| Crystal | Symmetry | Method | Canting angle [°] | Weak moment per magnetic atom [μB] |
|---|---|---|---|---|
| tetragonal Sr2CrRuO6 | P4/mcc | r2SCAN+U with spin-orbit coupling | 0.61 | 0.036 |